TaGeSi (P4/mmm), on the lattice of WGeSi
functional: r2SCAN
mean density of states in a window of roughly ±0.2 eV centred on E_F: 0.233 states/eV per atom

FePSe3 (R-3), -1.2% biaxial strain in the (0001) plane
functional: vdW-DF-cx
remark: doubtful
mean density of states in a window of roughly ±0.2 eV centred on E_F: 0.584 states/eV per atom

Pb5C4Ge (P3m1)
functional: LDA
mean density of states in a window of roughly ±0.2 eV centred on E_F: 0.220 states/eV per atom

MnP-type NiSi (Pnma)
functional: RPBE
mean density of states in a window of roughly ±0.2 eV centred on E_F: 0.259 states/eV per atom

Fe2CoPt (P2/m)
functional: PBEsol
mean density of states in a window of roughly ±0.2 eV centred on E_F: 1.041 states/eV per atom
average v_F: 2.688 10⁵ m/s
degree of spin polarisation around E_F: -65.01 %
maximum spin magnetic moment on a single atom: 2.803 μ_B

AlCu (Pm-3m), under 8 GPa
functional: r2SCAN
mean density of states in a window of roughly ±0.2 eV centred on E_F: 0.267 states/eV per atom

Ag (I4/mmm)
functional: PBE
mean density of states in a window of roughly ±0.2 eV centred on E_F: 0.265 states/eV per atom
average v_F: 14.16 10⁵ m/s

gamma-TiH (P42/mmc)
functional: PW91
mean density of states in a window of roughly ±0.2 eV centred on E_F: 0.584 states/eV per atom
average v_F: 2.452 10⁵ m/s

B2 TiRu (Pm-3m)
functional: SCAN
mean density of states in a window of roughly ±0.2 eV centred on E_F: 0.222 states/eV per atom
average v_F: 6.665 10⁵ m/s

CdGeBi4P2 (P-6m2), under 3 GPa
functional: PBEsol
remark: doubtful
mean density of states in a window of roughly ±0.2 eV centred on E_F: 0.424 states/eV per atom

NbSbCl (P3m1)
functional: r2SCAN
mean density of states in a window of roughly ±0.2 eV centred on E_F: 0.497 states/eV per atom
average v_F: 4.533 10⁵ m/s

NiAg (R-3m)
functional: PBEsol
mean density of states in a window of roughly ±0.2 eV centred on E_F: 0.993 states/eV per atom
average v_F: 3.226 10⁵ m/s
maximum spin magnetic moment on a single atom: 0.312 μ_B

CaCu5-type SrCu5
functional: PBEsol
mean density of states in a window of roughly ±0.2 eV centred on E_F: 0.493 states/eV per atom

PdAuSn8 (C222), +2% biaxial strain in the (001) plane
functional: PBE
mean density of states in a window of roughly ±0.2 eV centred on E_F: 0.465 states/eV per atom
avg. in-plane stress (+ = tension): 1.567 GPa

TiV2WN4 (Pmm2), +1.6% (001) biaxial strain, out-of-plane dimension fixed
functional: WC
mean density of states in a window of roughly ±0.2 eV centred on E_F: 0.143 states/eV per atom

Mg2AuCu3 (R-3m), ε_biax = +1.5% in the (0001) plane
functional: PBE
mean density of states in a window of roughly ±0.2 eV centred on E_F: 0.426 states/eV per atom
strain energy E_s: 3.454 meV atom⁻¹
avg. in-plane stress (+ = tension): 2.353 GPa

MnN (P63mc)
functional: r2SCAN
mean density of states in a window of roughly ±0.2 eV centred on E_F: 0.506 states/eV per atom
average v_F: 4.025 10⁵ m/s
degree of spin polarisation around E_F: 6.68 %
maximum spin magnetic moment on a single atom: 2.215 μ_B
measured: MnN (θ, tetragonally distorted rocksalt, I4/mmm): ordered moment 3.3 μB (for Mn, 298 K, neutron powder diffraction)

SnSi5C2 (Cm), ε_biax = +1.5% in the (001) plane
functional: GFN1-xTB (tight binding)
mean density of states in a window of roughly ±0.2 eV centred on E_F: 0.160 states/eV per atom
avg. in-plane stress (+ = tension): 2.301 GPa

Ni2Cu3 (I4/mmm), uniaxially strained by +3% along [110]
functional: PBEsol
remark: doubtful
mean density of states in a window of roughly ±0.2 eV centred on E_F: 0.810 states/eV per atom

ReMoS2Se2, 2D sheet
functional: PBE
mean density of states in a window of roughly ±0.2 eV centred on E_F: 0.451 states/eV per atom

Hf2Ti3N5 (R-3m), uniaxially strained by +0.8% along [0001]
functional: PBEsol
mean density of states in a window of roughly ±0.2 eV centred on E_F: 0.376 states/eV per atom
strain energy E_s: 0.781 meV atom⁻¹
tension-positive uniaxial stress: 3.036 GPa

ZrSiO (P4/nmm)
functional: LDA
mean density of states in a window of roughly ±0.2 eV centred on E_F: 0.185 states/eV per atom

HfTe2 (P-3m1), at 4 GPa
functional: LDA (VWN)
mean density of states in a window of roughly ±0.2 eV centred on E_F: 0.328 states/eV per atom
average v_F: 6.184 10⁵ m/s

CuTlO2 (P63/mmc)
functional: LDA (VWN)
remark: doubtful
mean density of states in a window of roughly ±0.2 eV centred on E_F: 0.276 states/eV per atom